{"formula": "beta-Si3N4", "sg": "P63/m", "case": "Fe on Si's site, charge -2, spin 2, about Cs symmetry, nucleus: N with 2 Si at 1.64 to 1.65 Å and 1 Fe at 1.95 Å, 1.95 Å from the atom with the most spin, mean of 2 alike", "xc": "HSE06 hybrid DFT", "¹⁴N HFC principal value Aii (lowest in magnitude) [MHz]": 0.39, "principal component of A(¹⁴N) with the second-largest magnitude [MHz]": 1.42, "¹⁴N hyperfine A-tensor eigenvalue with the largest absolute value [MHz]": 2.34, "core contribution to A_iso(¹⁴N) [MHz]": -0.53}
{"formula": "wurtzite gallium mononitride", "case": "complex formed by a Ga vacancy defect and a Fe-for-Ga substitution, charge -2, spin 3, about C1 symmetry, nucleus: N with 1 Fe at 1.84 Å and 2 Ga at 1.86 to 1.87 Å, 1.84 Å from the atom with the most spin", "xc": "HSE06 hybrid DFT", "¹⁴N HFC principal value Aii (lowest in magnitude) [MHz]": 3.85, "principal component of A(¹⁴N) with the second-largest magnitude [MHz]": 5.66, "¹⁴N hyperfine A-tensor eigenvalue with the largest absolute value [MHz]": 8.38, "core contribution to A_iso(¹⁴N) [MHz]": -2.79}